Calculated properties

According to r2SCAN-D4//ωB97X-D3(BJ), the formation of the Ti(NH3)⁺/Cl⁻ ion pair in electron collisions with free TiCl(NH3) molecules (remark: not checked against measurements; a ground state's spin is unsure) has a thermochemical threshold energy at 0 K of 6.68 eV. According to r2SCAN-D4//ωB97X-D3(BJ), the gas-phase ion-pair formation e⁻ + CH2=CHCN → CHCHCN⁺ (rearranged) + H⁻ + e⁻ (parent molecule: acrylonitrile) (remark: not checked against measurements) has a thermochemical threshold energy at 0 K of 12.83 eV. According to r2SCAN-D4//ωB97X-D3(BJ), OH⁻ formation via Ag atom loss upon electron attachment to gas-phase Ag(OH) (remark: not checked against measurements) has a thermochemical threshold energy at 0 K of 0.70 eV. At the r2SCAN-D4//ωB97X-D3(BJ) level, the gas-phase DEA channel GaBr3(py) + e⁻ → GaBr3⁻ + py (py: pyridine) (remark: not checked against measurements) shows a thermochemical threshold energy at 0 K of -0.71 eV. At the r2SCAN-D4//ωB97X-D3(BJ) level, the gas-phase ion-pair formation e⁻ + As(iPr)Cl2 → AsCl2⁻ + iPr⁺ + e⁻ (remark: not checked against measurements; a ground state's spin is unsure) shows a thermochemical threshold energy at 0 K of 8.06 eV. According to PBE0-D3(BJ)//ωB97X-D3(BJ), the gas-phase ion-pair formation e⁻ + AlF3(SMe2) → AlF3⁻ + Me2S⁺ + e⁻ (remark: not checked against measurements) has a thermochemical threshold energy at 0 K of 8.72 eV. According to ωB97M-V//ωB97X-D3(BJ), the gas-phase ion-pair formation e⁻ + Ti(C5Me5)(OMe)2 → Ti(OMe)2⁺ + C5Me5⁻ + e⁻ (remark: not checked against measurements) has a thermochemical threshold energy at 0 K of 8.98 eV. At the r2SCAN-D4//ωB97X-D3(BJ) level, the gas-phase ion-pair formation e⁻ + Ga(C5Me5)Me → GaMe⁺ + C5Me5⁻ + e⁻ (remark: not checked against measurements) shows a thermochemical threshold energy at 0 K of 7.71 eV.